First-principles data

SrGaSbO [P63mc] was studied in r²SCAN, where its elastic tensor component C11 equals 114 GPa, its elastic tensor component C12 equals 41.4 GPa, its elastic tensor component C13 equals 23.9 GPa, its elastic tensor component C33 equals 78.7 GPa and its elastic tensor component C44 equals 25.8 GPa. Within r²SCAN+rVV10 and PBEsol+U, Cu2 Mn1 Si1 Te4 [I-42m, No. 121] is found to have an elastic tensor component C11 of 75.9 GPa, an elastic tensor component C12 of 49.1 GPa, an elastic tensor component C13 of 46.3 GPa, an elastic tensor component C33 of 74.4 GPa, an elastic tensor component C44 of 29.9 GPa and an elastic tensor component C66 of 31.3 GPa. Cu3 P11 [Cm, No. 8] was studied in r²SCAN, where its elastic tensor component C46 equals -6.3 GPa. Ag1 In2 Sb1 Te2 [Cmc21, No. 36] was studied in r²SCAN+rVV10 and r²SCAN, where its elastic tensor component C44 equals 11.2 GPa, its elastic tensor component C55 equals 10.7 GPa and its elastic tensor component C66 equals 13.2 GPa. Bi1 In1 Se2 [R3m, No. 160] was studied in r²SCAN+rVV10 and r²SCAN, where its elastic tensor component C11 equals 56.3 GPa, its elastic tensor component C12 equals 24.7 GPa, its elastic tensor component C13 equals 18.6 GPa, its elastic tensor component C33 equals 37.8 GPa, its elastic tensor component C44 equals 12.3 GPa and its elastic tensor component C14 equals -1.9 GPa. Within r²SCAN, B1 S3 Sm1 [Pna21, No. 33] is found to have an elastic tensor component C11 of 84.6 GPa, an elastic tensor component C12 of 55.4 GPa, an elastic tensor component C13 of 48.8 GPa, an elastic tensor component C22 of 67.1 GPa, an elastic tensor component C23 of 44.5 GPa and an elastic tensor component C33 of 102 GPa. Within r²SCAN, Cs1 F3 H2 [P212121, No. 19] is found to have an elastic tensor component C11 of 28.1 GPa, an elastic tensor component C12 of 12.9 GPa, an elastic tensor component C13 of 13.8 GPa, an elastic tensor component C22 of 15.0 GPa, an elastic tensor component C23 of 4.4 GPa and an elastic tensor component C33 of 11.4 GPa. Within r²SCAN, ZnTiAs2O6 [Cm] is found to have an elastic tensor component C11 of 180 GPa, an elastic tensor component C12 of 106 GPa, an elastic tensor component C13 of 29.9 GPa, an elastic tensor component C22 of 193 GPa, an elastic tensor component C23 of 37.2 GPa and an elastic tensor component C33 of 86.1 GPa.